Calculated properties

crystal	case	method	remark	result
amorphous Ga-Zn oxide (Ga:Zn = 2:1)	O atom (bonded to 3 Ga; 3.33 Å from the defect) at interstitial H (charge -1; as a hydroxyl; nearest metals Ga at 2.4 Å, Zn at 2.7 Å, Ga at 2.8 Å, Ga at 3.0 Å and Ga at 3.0 Å)	r2SCAN	not checked against measurements; a learned potential made the glass; metals trap two of the electrons; without the cell's charged background, about 0.2 eV higher per unit of positive charge; with the core hole its sign may differ	initial-state chemical shift of the O 1s binding energy from its mean in the defect-free film -0.10 eV; initial-state ΔBE(O 1s) vs. the same atom without the defect -0.34 eV
amorphous indium gallium zinc oxide with an atomic ratio of In:Ga:Zn = 3:1:1	O atom (bonded to 4 In; to 3 In without the defect; 2.61 Å from the defect) at interstitial H (charge -1; as H on metal; nearest metals Ga at 1.8 Å, In at 1.9 Å, Zn at 3.0 Å, In at 3.4 Å and In at 3.4 Å)	HSE06 on r2SCAN geometries	such values missed their lab check; a learned potential made the glass; usually not the lowest form at this charge; the sign means little, as η is near 1	¹⁷O quadrupole coupling C_Q (eQV_zz/h) -3.17 MHz
monoclinic hafnium oxide	Al dopant on a Hf site next to a Ta dopant on a Hf site, charge -1, spin 1/2, about C1 symmetry, nucleus: Ta with 7 O at 2.02 to 2.23 Å, part of the defect and with the most spin	DD-PBE0 on HSE06 geometries	-	net spin within the atom's Voronoi cell 0.646 electrons
rutile germanium dioxide	Zn interstitial defect, in the most stable geometry along its diffusion pathway	PBEsol	not checked against measurements	lowest eigenvalue of the elastic dipole tensor in charge state +2, with the Fermi level at the VBM (positive for lattice expansion) 10.1 eV; P2 (principal elastic dipole components ordered P1 ≤ P2 ≤ P3, positive = expansive), q = +2, EF = E_VBM 21.8 eV; maximum eigenvalue of the elastic dipole tensor Pij for q = +2 and EF = E_VBM (positive = expansive) 29.7 eV